{"formula": "CH2-bridged OSG (SiCOH) with CH2 at 25% of the bridging sites (modeled as Si32C16O48H32)", "case": "one H2O molecule, at the bottleneck of one simulation cell, centered 1.75 Å from the nearest atom of the unperturbed glass, shortest guest–host contact H···O 1.89 Å", "xc": "transition-state theory on r2SCAN+rVV10", "remark": "not checked against measurements; the glass is a bond-switching model; may hold only below about 10^4 Pa; uncertain by an order of magnitude or more; a real film may be far more permeable", "base-10 logarithm of the gas permeability of that cell in mol/(m·s·Pa) at 25 °C in the dilute limit": -13.0}
{"formula": "a-SiO2 with a low mass density", "case": "one NH3 molecule", "xc": "transition-state theory on PBE0-D3(BJ) on r2SCAN+rVV10 geometries", "remark": "not checked against measurements; the glass is a bond-switching model; may hold only below about 10^2 Pa; uncertain by an order of magnitude or more; a real film may be far more permeable; in some cells the top is approximate, as no saddle converged, or what the saddle joins is unconfirmed, or a lower path may be missing, or one of the path's saddles is unconfirmed, so the barrier may be too low", "log10 P (P in mol m⁻¹ s⁻¹ Pa⁻¹, dilute gas, 25 °C, median of 5 cells)": -13.2}
{"formula": "amorphous SiO_x network with stoichiometry x = 1.75 (represented by Si40O70)", "case": "one H2O molecule, single-cell bottleneck in a ring containing 7 silicon and 6 oxygen atoms, center-to-nearest-atom distance 2.37 Å in the pristine glass, closest approach 1.94 Å between H and O", "xc": "transition-state theory on r2SCAN+rVV10", "remark": "not checked against measurements; the glass is a bond-switching model; uncertain by an order of magnitude or more; a real film may be far more permeable", "base-10 logarithm of the gas permeability of that cell in mol/(m·s·Pa) at 200 °C in the dilute limit": -15.4, "base-10 logarithm of the gas permeability of that cell in mol/(m·s·Pa) at 400 °C in the dilute limit": -15.2, "base-10 logarithm of the gas permeability of that cell in mol/(m·s·Pa) at 900 °C in the dilute limit": -14.9}
{"formula": "amorphous SiBCN (hydrogen content 8 at.%, cell composition Si28B24N54C8H10)", "case": "one Ne atom", "xc": "transition-state theory on r2SCAN+rVV10", "remark": "not checked against measurements; the glass is a bond-switching model; uncertain by an order of magnitude or more; a real film may be far more permeable; in some cells the top is approximate, as no saddle converged", "log10 P (P in mol m⁻¹ s⁻¹ Pa⁻¹, dilute gas, 25 °C, median of 5 cells)": -20.6, "log10 P (P in mol m⁻¹ s⁻¹ Pa⁻¹, dilute gas, 200 °C, median of 5 cells)": -18.1, "log10 P (P in mol m⁻¹ s⁻¹ Pa⁻¹, dilute gas, 400 °C, median of 5 cells)": -16.7}
{"formula": "organosilica glass (SiCOH) with Si:CH3 = 3:2 (model composition Si27C18O45H54)", "case": "one CO2 molecule, at the bottleneck of one simulation cell, centered 2.02 Å from the nearest atom of the unperturbed glass, shortest guest–host contact O···H 2.14 Å", "xc": "transition-state theory on r2SCAN+rVV10", "remark": "not checked against measurements; the glass is a bond-switching model; uncertain by an order of magnitude or more; a real film may be far more permeable", "base-10 logarithm of the gas permeability of that cell in mol/(m·s·Pa) at 25 °C in the dilute limit": -21.1, "base-10 logarithm of the gas permeability of that cell in mol/(m·s·Pa) at 200 °C in the dilute limit": -19.0, "base-10 logarithm of the gas permeability of that cell in mol/(m·s·Pa) at 400 °C in the dilute limit": -17.9}
{"formula": "amorphous AlN", "case": "one Ne atom, at one cell's bottleneck, in a ring of 4 Al and 4 N atoms, centred 1.24 Å from the nearest atom of the undisturbed glass, closest contact Ne to Al 1.94 Å", "xc": "transition-state theory on r2SCAN+rVV10", "remark": "not checked against measurements; a learned potential made the glass; bonds of the glass change; uncertain by an order of magnitude or more; a real film may be far more permeable", "base-10 logarithm of the gas permeability of that cell in mol/(m·s·Pa) at 25 °C in the dilute limit": -83.6, "base-10 logarithm of the gas permeability of that cell in mol/(m·s·Pa) at 200 °C in the dilute limit": -58.0, "base-10 logarithm of the gas permeability of that cell in mol/(m·s·Pa) at 400 °C in the dilute limit": -45.0}
{"formula": "borophosphosilicate glass (Si28B6P4O75, B:P:Si = 3:2:14)", "case": "one HF molecule, bottleneck ring of one model cell (5 Si, 1 B, 1 P, 7 O), center-to-nearest-atom distance 2.23 Å in the undisturbed glass, minimum contact distance 1.66 Å (H···O)", "xc": "transition-state theory on r2SCAN+rVV10", "remark": "not checked against measurements; the glass is a bond-switching model; may hold only below about 10^1 Pa; for the intact gas, which may also react with the glass; uncertain by an order of magnitude or more; a real film may be far more permeable", "base-10 logarithm of the gas permeability of that cell in mol/(m·s·Pa) at 25 °C in the dilute limit": -13.3}
{"formula": "non-crystalline SiO2 with 1 mol of OH per 6 mol of Si (simulation cell Si36O75H6)", "case": "one triplet O2 molecule, bottleneck of the migration path in one cell (ring of 7 Si, 7 O), centred 2.12 Å from the nearest unperturbed host atom, with a shortest contact of 2.20 Å between O and H", "xc": "transition-state theory on r2SCAN+rVV10", "remark": "not checked against measurements; the glass is a bond-switching model; the search can miss sites where the gas takes an electron or reacts; uncertain by an order of magnitude or more; a real film may be far more permeable", "base-10 logarithm of the gas permeability of that cell in mol/(m·s·Pa) at 25 °C in the dilute limit": -32.7, "base-10 logarithm of the gas permeability of that cell in mol/(m·s·Pa) at 200 °C in the dilute limit": -26.3, "base-10 logarithm of the gas permeability of that cell in mol/(m·s·Pa) at 400 °C in the dilute limit": -23.0}
{"formula": "Si22C22O33H66 model of organosilicate glass (SiCOH) with a methyl-to-silicon ratio of 1", "case": "one NH3 molecule", "xc": "transition-state theory on r2SCAN on r2SCAN+rVV10 geometries", "remark": "not checked against measurements; the glass is a bond-switching model; uncertain by an order of magnitude or more; a real film may be far more permeable; in some cells what the saddle joins is unconfirmed, or the barrier is only a lower bound for its path, or a lower path may be missing, or one of the path's saddles is unconfirmed, so the barrier may be too low, or the top is approximate, as no saddle converged, or the gas only turns or shifts at the saddle", "log10 P (P in mol m⁻¹ s⁻¹ Pa⁻¹, dilute gas, 25 °C, median of 5 cells)": -18.9, "log10 P (P in mol m⁻¹ s⁻¹ Pa⁻¹, dilute gas, 200 °C, median of 5 cells)": -17.4, "log10 P (P in mol m⁻¹ s⁻¹ Pa⁻¹, dilute gas, 400 °C, median of 5 cells)": -16.5}
{"formula": "non-crystalline ZrO2", "case": "one H2 molecule", "xc": "transition-state theory on r2SCAN+rVV10", "remark": "not checked against measurements; a learned potential made the glass; for the intact gas, which may also react with the glass; uncertain by an order of magnitude or more; a real film may be far more permeable; in some cells the gas reacts beyond the saddle, or a lower path may be missing", "log10 P (P in mol m⁻¹ s⁻¹ Pa⁻¹, dilute gas, 25 °C, median of 5 cells)": -50.1, "log10 P (P in mol m⁻¹ s⁻¹ Pa⁻¹, dilute gas, 200 °C, median of 5 cells)": -36.7, "log10 P (P in mol m⁻¹ s⁻¹ Pa⁻¹, dilute gas, 400 °C, median of 5 cells)": -29.9}
{"formula": "hydrogenated amorphous carbon (a-C:H, 36 at.% H, C96H54 cell)", "case": "one NH3 molecule", "xc": "transition-state theory on rev-vdW-DF2 on r2SCAN+rVV10 geometries", "remark": "not checked against measurements; the glass is a bond-switching model; may hold only below about 10^4 Pa; for the intact gas, which may also react with the glass; uncertain by an order of magnitude or more; a real film may be far more permeable", "log10 P (P in mol m⁻¹ s⁻¹ Pa⁻¹, dilute gas, 25 °C, median of 5 cells)": -44.6}
{"formula": "amorphous SiO_x network with stoichiometry x = 1.5 (represented by Si44O66)", "case": "one H2O molecule", "xc": "transition-state theory on PBE0-D3(BJ) on r2SCAN+rVV10 geometries", "remark": "not checked against measurements; the glass is a bond-switching model; uncertain by an order of magnitude or more; a real film may be far more permeable", "log10 P (P in mol m⁻¹ s⁻¹ Pa⁻¹, dilute gas, 200 °C, median of 5 cells)": -20.2, "log10 P (P in mol m⁻¹ s⁻¹ Pa⁻¹, dilute gas, 400 °C, median of 5 cells)": -18.9, "log10 P (P in mol m⁻¹ s⁻¹ Pa⁻¹, dilute gas, 900 °C, median of 5 cells)": -17.5}
{"formula": "phosphorus-doped oxide (PSG) with 1 P per 8 Si (Si32P4O74 cell)", "case": "one Xe atom, closest guest–host pair Xe···O at 2.76 Å, in one cell's bottleneck, bounded by a ring of 11 Si, 1 P and 12 O and centred 2.09 Å from the nearest atom of the glass without the guest", "xc": "transition-state theory on r2SCAN+rVV10", "remark": "not checked against measurements; the glass is a bond-switching model; uncertain by an order of magnitude or more; a real film may be far more permeable", "base-10 logarithm of the gas permeability of that cell in mol/(m·s·Pa) at 25 °C in the dilute limit": -48.6, "base-10 logarithm of the gas permeability of that cell in mol/(m·s·Pa) at 200 °C in the dilute limit": -36.0, "base-10 logarithm of the gas permeability of that cell in mol/(m·s·Pa) at 400 °C in the dilute limit": -29.6, "base-10 logarithm of the gas permeability of that cell in mol/(m·s·Pa) at 900 °C in the dilute limit": -23.0}
{"formula": "non-crystalline Zr2Al2O7", "case": "one He atom, bottleneck of one simulation cell, ring of 2 Al + 2 Zr + 4 O, centred 1.59 Å from the closest atom of the pristine glass, closest contact He···Al 1.74 Å", "xc": "transition-state theory on r2SCAN+rVV10", "remark": "not checked against measurements; a learned potential made the glass; bonds of the glass change; uncertain by an order of magnitude or more; a real film may be far more permeable", "base-10 logarithm of the gas permeability of that cell in mol/(m·s·Pa) at 25 °C in the dilute limit": -48.8, "base-10 logarithm of the gas permeability of that cell in mol/(m·s·Pa) at 200 °C in the dilute limit": -35.8, "base-10 logarithm of the gas permeability of that cell in mol/(m·s·Pa) at 400 °C in the dilute limit": -29.2}
{"formula": "amorphous carbon-doped silicon oxide (SiCOH) with a methyl/Si molar ratio of one third (represented by Si30C10O55H30)", "case": "one H2O molecule, at the bottleneck of one simulation cell, centered 0.85 Å from the nearest atom of the unperturbed glass, shortest guest–host contact H···O 1.95 Å", "xc": "transition-state theory on r2SCAN+rVV10", "remark": "not checked against measurements; the glass is a bond-switching model; a lower path may be missing; uncertain by an order of magnitude or more; a real film may be far more permeable", "base-10 logarithm of the gas permeability of that cell in mol/(m·s·Pa) at 200 °C in the dilute limit": -15.0, "base-10 logarithm of the gas permeability of that cell in mol/(m·s·Pa) at 400 °C in the dilute limit": -14.7}
{"formula": "Si36F8O68 model of FSG (SiOF) containing 7 atom % F", "case": "one triplet O2 molecule", "xc": "transition-state theory on r2SCAN+rVV10", "remark": "not checked against measurements; the glass is a bond-switching model; the search can miss sites where the gas takes an electron or reacts; uncertain by an order of magnitude or more; a real film may be far more permeable; in some cells the top is approximate, as no saddle converged", "log10 P (P in mol m⁻¹ s⁻¹ Pa⁻¹, dilute gas, 25 °C, median of 5 cells)": -20.6, "log10 P (P in mol m⁻¹ s⁻¹ Pa⁻¹, dilute gas, 200 °C, median of 5 cells)": -18.5, "log10 P (P in mol m⁻¹ s⁻¹ Pa⁻¹, dilute gas, 400 °C, median of 5 cells)": -17.4, "log10 P (P in mol m⁻¹ s⁻¹ Pa⁻¹, dilute gas, 900 °C, median of 5 cells)": -16.1}
{"formula": "amorphous SiC:H dielectric whose H atomic fraction is 42% (represented by Si40C44H60)", "case": "one Xe atom, at the bottleneck of one simulation cell, centered 1.45 Å from the nearest atom of the unperturbed glass, shortest guest–host contact Xe···H 2.53 Å", "xc": "transition-state theory on r2SCAN+rVV10", "remark": "not checked against measurements; the glass is a bond-switching model; uncertain by an order of magnitude or more; a real film may be far more permeable", "base-10 logarithm of the gas permeability of that cell in mol/(m·s·Pa) at 25 °C in the dilute limit": -51.2, "base-10 logarithm of the gas permeability of that cell in mol/(m·s·Pa) at 200 °C in the dilute limit": -37.6, "base-10 logarithm of the gas permeability of that cell in mol/(m·s·Pa) at 400 °C in the dilute limit": -30.7}
{"formula": "amorphous SiOCN (hydrogen content 11 at.%, cell composition Si40O40N18C10H14)", "case": "one Ar atom, closest guest–host pair Ar···O at 2.50 Å, in one cell's bottleneck, bounded by a ring of 7 Si, 2 N and 5 O and centred 1.81 Å from the nearest atom of the glass without the guest", "xc": "transition-state theory on r2SCAN+rVV10", "remark": "not checked against measurements; the glass is a bond-switching model; may hold only below about 10^5 Pa; uncertain by an order of magnitude or more; a real film may be far more permeable", "base-10 logarithm of the gas permeability of that cell in mol/(m·s·Pa) at 25 °C in the dilute limit": -59.2}
{"formula": "amorphous silicon oxycarbide with 9% C and no H (modelled as Si42C10O64)", "case": "one Ar atom, at one cell's bottleneck, in a ring of 9 Si and 9 O atoms, centred 2.46 Å from the nearest atom of the undisturbed glass, closest contact Ar to O 2.61 Å", "xc": "transition-state theory on r2SCAN+rVV10", "remark": "not checked against measurements; the glass is a bond-switching model; may hold only below about 10^5 Pa; uncertain by an order of magnitude or more; a real film may be far more permeable", "base-10 logarithm of the gas permeability of that cell in mol/(m·s·Pa) at 25 °C in the dilute limit": -23.3}
{"formula": "non-crystalline Si4O5N2", "case": "one HF molecule, at the bottleneck of a single glass model, ring made of 6 Si, 3 N and 3 O, centered 2.16 Å from the nearest atom of the undeformed glass, closest gas–glass pair H–N at 1.48 Å", "xc": "transition-state theory on r2SCAN+rVV10", "remark": "not checked against measurements; a learned potential made the glass; may hold only below about 10^3 Pa; for the intact gas, which may also react with the glass; uncertain by an order of magnitude or more; a real film may be far more permeable", "base-10 logarithm of the gas permeability of that cell in mol/(m·s·Pa) at 25 °C in the dilute limit": -26.2}
{"formula": "non-crystalline TiO2", "case": "one H2O molecule, at the bottleneck of one simulation cell, centered 1.59 Å from the nearest atom of the unperturbed glass, shortest guest–host contact H···O 1.38 Å", "xc": "transition-state theory on r2SCAN+rVV10", "remark": "not checked against measurements; a learned potential made the glass; bonds of the glass change; may hold only below about 10^1 Pa; for the intact gas, which may also react with the glass; the gas reacts beyond the saddle; a lower path may be missing; uncertain by an order of magnitude or more; a real film may be far more permeable", "base-10 logarithm of the gas permeability of that cell in mol/(m·s·Pa) at 25 °C in the dilute limit": -52.9}
{"formula": "amorphous Al2SiO5", "case": "one H2O molecule, at one cell's bottleneck, in a ring of 3 Al, 4 Si and 7 O atoms, centred 1.45 Å from the nearest atom of the undisturbed glass, closest contact H to O 1.71 Å", "xc": "transition-state theory on r2SCAN+rVV10", "remark": "not checked against measurements; a learned potential made the glass; may hold only below about 10^-7 Pa; for the intact gas, which may also react with the glass; uncertain by an order of magnitude or more; a real film may be far more permeable", "base-10 logarithm of the gas permeability of that cell in mol/(m·s·Pa) at 25 °C in the dilute limit": -35.5}